DFT results

## gas-phase dissociative electron attachment e⁻ + nPr → CH3CH2CH + H⁻, parent molecule: propyl radical
ωB97M-V//ωB97X-D3(BJ) results
remark: not checked against measurements; a ground state's spin is unsure
0 K thermochemical threshold energy: 3.85 eV

## Cu (copper) (space group No. 225), cleavage through a sheet of Li on Cu sites in the (111) plane, 4.52 Li per nm² or 1 per 4 primitive cells of the plane, neutral cell, cut between atomic planes 2.06 Å apart
RPBE on rescaled r2SCAN geometries results
remark: the same calculation in r2SCAN missed its lab check
change in relaxed cleavage energy per lithium atom (energy of segregation from the crystal to the cleaved surface, negative means embrittlement): -0.20 eV
relative change in relaxed work of separation with respect to the pure crystal: -6.0 %

## a shorted capacitor of wurtzite Al0.75Sc0.25N (0001) between Si-ended CoSi2(111) electrodes, 8 cation planes thick, ordered alloy with zigzag chains of the rarer cation, fluorite-type CoSi2 strained to fit the film, abrupt single-domain model, planes counted from the interface that the polarization points away from
r2SCAN+rVV10 results
remark: not checked against measurements; an electrode reconstructed
out-of-plane polar cation–anion displacement in cation layer 1: 0.53 angstrom
out-of-plane polar cation–anion displacement in cation layer 2: 0.56 angstrom
out-of-plane polar cation–anion displacement in cation layer 3: 0.56 angstrom
out-of-plane polar cation–anion displacement in cation layer 4: 0.56 angstrom
out-of-plane polar cation–anion displacement in cation layer 5: 0.56 angstrom
out-of-plane polar cation–anion displacement in cation layer 6: 0.55 angstrom

## gaseous RuI(CO)2⁻, anion of: dicarbonyliodoruthenium
ωB97M-V//ωB97X-D3(BJ) results
GS spin multiplicity: 1

## dissociative attachment of a free electron to SeOBr₂ (gas phase, products SeOBr⁻ and Br)
CCSD(T)//ωB97X-D3(BJ) results
remark: not checked against measurements; a ground state's spin is unsure
0 K thermochemical threshold energy: -0.58 eV

## β-Si₃N₄(0001) with NH₂ and NH coverages of 6.0 and 6.0 nm⁻², recoil ejection of NH from the surface, kick along the outward normal to the group NH as a whole, which has 2 N-Si bonds to the surface and whose N lies 2.35 Å below the highest atom, 1.50 nm² cell at 0 K, one trajectory after a recoil of 11.26 eV
r2SCAN molecular dynamics results
sphere-integrated magnetic moment on the NH fragment after 4.62 fs: 0.00 μB
sphere-integrated magnetic moment on the NH fragment after 10.01 fs: 0.00 μB
sphere-integrated magnetic moment on the NH fragment after 16.68 fs: 0.35 μB
sphere-integrated magnetic moment on the NH fragment after 25.04 fs: 0.80 μB
sphere-integrated magnetic moment on the NH fragment after 35.51 fs: 0.90 μB
sphere-integrated magnetic moment on the NH fragment after 50.56 fs: 1.03 μB

## Zr–N bond cleavage in Zr(OH)₃-NHZr(OH)₃ (a cluster model of an oxidized zirconium nitride surface) by H₃PO₄ in aqueous solution, 3 further explicit waters, etchant at 1 mol/L, a path on which the metal first binds the new group
LC-ωPBE-D3(BJ)/SMD//B3LYP-D4 results
remark: this method missed its lab check; rough, as its top isn't a saddle; the metal has fewer neighbors than in many solids, so may react far more easily than its film; the metal may hold too few waters; ωB97M-V's barriers on metals are below measured ones; forms with a further bridge, which can be much lower, were left out
overall free-energy barrier ΔG‡ (25 °C, largest climb from the reactants or any earlier minimum): 64.4 kJ mol⁻¹
common logarithm of the transition-state theory (TST) rate per bond per second in 1 molar etchant at 25 °C: 1.5

## OH-terminated α-quartz SiO₂(0001) with 9.7 OH nm⁻² as geminal silanols, C atom (in C11H25HfN3; bonded to 3 H and N; 3.0 Å above the adsorbate-free surface's top heavy atom; one of 5 alike) of reacted HfCp(NMe2)3 (turned into C11H25HfN3 (with H2 from the slab, on O)), coverage 0.70 per nm²
r2SCAN on r2SCAN+rVV10 geometries results
remark: other products may be lower
net Bader charge of the carbon atom in the ground state: 0.34 e
final-state Bader charge of C, including the core-hole charge: -0.80 e
adsorbate's uptake of Bader electrons in response to core ionisation (overstates the charge transfer): 0.10
peak-to-peak variation of the initial-state carbon 1s shift among like atoms: 0.38 eV

## chlorine–ruthenium neutral-atom pair in isolation, lowest electronic state found, relative to the separate atoms
scalar-relativistic r2SCAN results
remark: not checked against measurements
interatomic potential energy U(r) at r = 2 Å: -3.287 eV

## 81-degree asymmetric boundary joining the (-5 -3 -2) and (1 -3 6) faces of two MnP-type RhSi grains
DFT (r2SCAN) results
remark: not checked against measurements
grain boundary energy per unit area: 1.31 J/m²

## atomic C adsorbate on the Pd(111) slab, 1.7 C atoms/nm², most stable site
rev-vdW-DF2 results
lowest of the three vibrational frequencies of C (host atoms fixed): 489 cm^-1
C local vibrational mode (LVM) frequency, middle of three, host frozen: 559 cm^-1
wavenumber ν̃ of the highest of three localised carbon vibrations in a static lattice: 562 cm^-1

## contact between two (0001) faces of TaSi₂ in the C40 structure with 6.7 chlorine atoms per square nanometer in between, listed from the bottom up, close-packed rows parallel
DFT (r2SCAN) results
remark: this method missed its lab check; an idealized interface; the parted faces rebuild
minimum work of separation: 0.57 J/m²

## gaseous Rh(thd), name: (2,2,6,6-tetramethyl-3,5-heptanedionato)rhodium
ωB97X-D3(BJ) results
remark: a ground state's spin is unsure
net atomic charge of rhodium in the Hirshfeld scheme: 0.25 e
Hirshfeld charge on the 2,2,6,6-tetramethyl-3,5-heptanedionato ligand: -0.25 e

## free-standing (101) slab of polar orthorhombic (Pca21) HfO₂ with 8 cation layers, polar axis c, 1×2 cell, with 3 × (OH⁻ added on the positive face and H⁺ added on the negative face) per 73 Å² cell
one-shot HSE06 on r2SCAN+rVV10 orbitals and geometries results
remark: not checked against measurements; sensitive to the arrangement of H
ionisation potential shift relative to the clean slab (measured from the bulk valence band maximum, averaged over the two faces): -0.57 eV

## gas-phase dissociative electron attachment e⁻ + Sn(vinyl)4 → Sn(vinyl)3 + C2H3⁻
B2GP-PLYP-D3(BJ)//ωB97X-D3(BJ) results
remark: not checked against measurements
0 K thermochemical threshold energy: 2.67 eV

## Mo in place of one Pt atom 1.0 Å below the Si-terminated PtSi(011) surface, axes b < a < c
BEEF-vdW on rescaled rev-vdW-DF2 geometries results
remark: the same calculation in rev-vdW-DF2 missed its lab check on pure metals
Mo_Pt defect formation energy with chemical potentials from solid Mo and solid Pt: 1.35 eV
impurity segregation energy, E(this site) − E(same site type 4.0 Å deep): 0.56 eV